{"compound": "Mn3PtN", "space_group": "P-4m2, No. 115", "method": "PBEsol", "density of states within about 0.4 eV of the Fermi level [states/eV per atom]": 0.812, "shear modulus (Hill average) [GPa]": 105.5, "Young's modulus (Hill average) [GPa]": 265.0, "elastic constant C11 [GPa]": 350.5, "elastic constant C12 [GPa]": 80.88, "elastic constant C13 [GPa]": 104.7}
{"compound": "CaPt3B", "space_group": "P4mm", "method": "PET-OMAD-S (machine-learned potential)", "bulk modulus [GPa]": 169}